Crystal & Symmetry & System & Theory & Remark & Result \\
\hline
InGaZnO4 & P2/m & Sn on Ga's site next to a vacancy of Ga, an ordered alloy & r2SCAN meta-GGA & - & metastable ε(0/1−) − E_v 0.35 eV; metastable ε(1−/2−) − E_v 0.73 eV \\
BeSiAsP & I2_12_12_1 & (110) surface, BeSiAs2-terminated, with BeSiP2 beneath and, on the other side, BeSiP2-terminated, with BeSiAs2 beneath & r2SCAN meta-GGA & - & average surface formation energy 1.09 J/m2; empty surface state depth below E_C 0.52 eV; directionally averaged mean tensile surface stress f 0.7 N/m \\
r-boron monosulfide & R-3m & nitrogen replacing sulfur & r2SCAN+rVV10 with HSE06 band edges & - & unpaired-spin count for q = 0 1; unpaired-spin count for q = -1 0.00 \\
ScPtIn & P-62m & (11-21) surface, terminated by a half layer of Pt, with In beneath & r2SCAN meta-GGA & - & work function φ 4.2 eV \\
Ca3Ni4Ga4 & I-43m & (110) surface, terminated by a half layer of Ca, with Ga beneath & r2SCAN meta-GGA & - & outward displacement of the outermost Ca atoms relative to the slab centre -0.11 Å \\
CuxAg1−xGaSe2 (x = 0.875) & I-42d & random-alloy phase & r2SCAN meta-GGA & - & mixing energy 4.7 meV atom⁻¹; interaction parameter of mixing Ω_mix 0.171 eV per shared site; calculated density 5.55 g/cm3; relative excess volume V^E/V_Vegard 0.0 % \\
RbK2TbV2O8 & P-3m1 & (01-11) surface, terminated by a half layer of Rb, with KO beneath, from the bulk band edges & r2SCAN meta-GGA & 4f levels left out & ionization energy 5.2 eV \\
Ag2GeS3 & Cmc2_1 & phosphorus replacing sulfur, 4a site (0, 0.36, 0.83), most favorable growth conditions for the defect & r2SCAN with HSE06 band edges & further charges may be stable & formation energy (E_F = E_g/2) 0.50 eV \\
Sr2V0.733Ir0.267O4 & I4/mmm & random alloy & r2SCAN+U & One of its two starts of the spins gave no result, and may have been far lower, so its energies are only upper limits & mean abs. μ_spin in V spheres 0.61 μB; mean abs. μ_spin in Ir spheres 0.18 μB \\
beta-gallia & C2/m & silicon–vacancy complex (Si_Ga–V_O) & HSE06 hybrid DFT & Si_Ga–v_O(+3) has rearranged away from the named sites & association energy (positive means attraction) for Fermi level at the host's own trapped hole's level -0.53 eV; association energy (positive means attraction) for Fermi level in the middle of the gap -0.53 eV \\
CaZnGe & P-6m2 & (10-11) surface, terminated by a half layer of Zn, with Ca and 2 Ge beneath & r2SCAN meta-GGA & - & work function φ 3.3 eV \\
tetrapotassium cadmium hexachloride (K4CdCl6) & R-3c & (01-12) surface, terminated by a half layer of K, with Cl beneath, from the bulk band edges & r2SCAN+rVV10 & - & electron affinity (EA) 0.9 eV \\
BaAl2Ge1.5Si0.5 & I4/mmm & random-alloy phase & r2SCAN meta-GGA & - & mean separation between nearest-neighbor aluminum and germanium atoms 2.58 Å; mean separation between nearest-neighbor aluminum and silicon atoms 2.54 Å \\
CuBS0.219Se1.781 & I-42d & random alloy & r2SCAN meta-GGA & - & mixing energy 4.5 meV atom⁻¹; interaction parameter of mixing Ω_mix 0.093 eV per shared site; calculated density 5.56 g/cm3; relative excess volume V^E/V_Vegard 0.0 % \\
MgCdTe2 & Pmc21 & Tb on Cd's site, in the growth that favours it most & r2SCAN+rVV10 with HSE06 band edges & - & formation energy (E_F = E_g/2) 0.96 eV \\
SrCa2Te3 & Immm & fluorine replacing tellurium, lattice site 4j, frac. coords. 0.5 0 0.17, grown under conditions where the defect forms most readily & r2SCAN+rVV10 with HSE06 band edges & further charges may be stable & formation energy at the VBM for charge state +1 -0.72 eV; formation energy at the VBM for charge state 0 1.57 eV \\